First-principles data

## monoclinic Li$_2$Tl(CO$_3$)(PO$_4$) in P2$_1$/m, No. 11
r²SCAN results
energy separation ΔE to the next valence band: 0.00 eV

## CdUO4 in R-3m
r²SCAN results
energy separation ΔE to the next valence band: 0.30 eV

## trigonal SrCa$_2$P$_2$ in P$\bar{3}$m1, No. 164
r2SCAN+rVV10 results
energy separation ΔE to the next valence band: 0.25 eV

## tetragonal ordered Mg$_{0.5}$Cd$_{0.5}$Se in I$\bar{4}$2d, No. 122
r2SCAN+rVV10 results
energy separation ΔE to the next valence band: 0.00 eV

## monoclinic C$_7$HClKNO$_4$ in P2$_1$/c, No. 14
r2SCAN+rVV10 results
energy separation ΔE to the next valence band: 0.00 eV

## C14H12O2 in P-1
r2SCAN+rVV10 results
energy separation ΔE to the next valence band: 0.02 eV

## tetragonal CdBeSe$_2$ in I$\bar{4}$2d, No. 122
r²SCAN results
energy separation ΔE to the next valence band: 0.03 eV

## monoclinic TlAsBr$_3$ in C2/m, No. 12
r2SCAN+rVV10 results
energy separation ΔE to the next valence band: 0.03 eV

## orthorhombic GaIrS in Pmn2$_1$, No. 31
r²SCAN results
energy separation ΔE to the next valence band: 0.00 eV

## Cs2AcBiSe4 in P2/m
r2SCAN+rVV10 results
energy separation ΔE to the next valence band: 0.28 eV

## tetragonal NaTl$_2$PS$_4$ in I$\bar{4}$2m, No. 121
r2SCAN+rVV10 results
energy separation ΔE to the next valence band: 0.30 eV

## tetragonal CrGa$_3$ in P4$_2$/mnm, No. 136
r²SCAN results
energy separation ΔE to the next valence band: 0.27 eV